First-principles data

r²SCAN run on Ir2PtGe4 in C2/m, (001) surface, 5.6 Å film finished: density of states N(E) averaged over approximately EF ± 0.2 eV = 0.583 states/eV per atom